Simulation summary

r2SCAN gives an O atom (bonded to 2 In, 1 Ga and 1 Zn; 3.76 Å from the defect) at an O vacancy holding one H (charge +1; as H on metal; the missing O was bonded to 1 In, 1 Ga and 2 Zn; nearest metals Ga at 1.9 Å, Zn at 2.1 Å, Zn at 2.5 Å, In at 2.6 Å and Ga at 3.5 Å) in a-InGaZnO₄ cooled at a rate of 3 × 10¹² K/s (remark: not checked against measurements; a learned potential made the glass; without the cell's charged background, about 0.2 eV higher per unit of positive charge; with the core hole its sign may differ) an initial-state O 1s core-level shift (CLS) from the mean O binding energy in the defect-free film of 0.35 eV and an O 1s binding energy shift in the initial-state approximation, relative to the same atom without the defect of 0.04 eV.